Simulation summary

trigonal HfSnS$_{4}$ in No. 156, Cl incorporated on the S sublattice (Cl$_\text{S}$) (site 2 of 4), 1 of 16 replaced
functional: PBE
remark: doubtful: it includes the strain energy of another functional's geometry
substitution energy: -0.31 eV

Cu in Fm-3m, Li substituting for Cu, 1 in 27
functional: PBE
substitution energy: -0.20 eV

trigonal HfSnPtSe$_{6}$ in No. 156, Ti incorporated on the Sn sublattice (Ti$_\text{Sn}$), 1 of 4 replaced
functional: PBEsol
remark: doubtful: it includes the strain energy of another functional's geometry
substitution energy: -2.09 eV

trigonal In$_{2}$AlP$_{2}$Sb in No. 156, Te incorporated on the P sublattice (Te$_\text{P}$) (next to 1 Al and 3 In), 1 of 8 replaced
functional: r2SCAN
remark: doubtful: it includes the strain energy of another functional's geometry
substitution energy: 1.05 eV

tetragonal MnS in No. 119, Bi incorporated on the Mn sublattice (Bi$_\text{Mn}$), 1 of 16 replaced
functional: LDA
remark: doubtful: it includes the strain energy of another functional's geometry
substitution energy: 1.40 eV

rhombohedral MgZnSi$_{2}$O$_{6}$ in No. 146, Sb incorporated on the Si sublattice (Sb$_\text{Si}$) (site 1 of 2), 1 of 8 replaced
functional: MACE-MPA-0 (machine-learned potential)
substitution energy: 5.52 eV

monoclinic Zr$_{5}$Al$_{2}$C$_{3}$ in No. 12, N incorporated on the C sublattice (N$_\text{C}$) (site 2 of 2), 1 of 9 replaced
functional: PBEsol
substitution energy: -2.14 eV

2H-MoS$_{2}$, Cl incorporated on the S sublattice (Cl$_\text{S}$), (0001)-oriented, in-plane biaxial strain of +3.6%, 1 of 16 sites doped
functional: PET-OMat-S+D3(BJ) (machine-learned potential)
substitution energy: 0.41 eV

trigonal Ta$_{2}$NbC$_{3}$ in No. 164, W incorporated on the Nb sublattice (W$_\text{Nb}$), 1 of 4 replaced
functional: PW91
remark: doubtful: it includes the strain energy of another functional's geometry
substitution energy: 1.66 eV

TiTaNb2C2 in P3m1, Hf substituting for Ta, 1 in 4
functional: PBE
remark: doubtful: it includes the strain energy of another functional's geometry
substitution energy: 0.02 eV

Hf3Ge3N8 in Imm2, C substituting for N (next to 2 Ge and 2 Hf), 1 in 16
functional: PBEsol
substitution energy: 3.54 eV

sinoite (Si$_{2}$N$_{2}$O), C incorporated on the N sublattice (C$_\text{N}$), 1 of 12 replaced
functional: MACE-MPA-0+D3(BJ) (machine-learned potential)
substitution energy: 2.97 eV